Computed values

[HSE] monoclinic Y-Zn-In compound Y8Zn2In (C2/m, monoclinic), (110) surface plane, 4.8 Å thick film: calculated VBM–CBM gap = 0.0 eV
[WC] trigonal YGaGe (yttrium gallium germanide) (P3m1, trigonal) (remark: doubtful: it includes the strain energy of another functional's geometry): ΔHf = -0.7 eV/atom
[r²SCAN] orthorhombic Pb7SSe4Te2 (Fmm2, orthorhombic), Na_Pb (site 3 of 7), on 1 of 14 sublattice sites: lattice constant c = 44.42 Å, ⟨d⟩ from the doped site to its 6 NNs = 3.161 Å, volume change per atom = -1.115 %
[HSE] K2Te3 (Pnma), Rb substituting for K, 1 in 24: unit-cell edge length a = 16.15 Å, b = 10.28 Å, lattice constant c = 4.733 Å, ⟨d⟩ from the doped site to its 8 NNs = 3.778 Å, volume change per atom = 0.378 %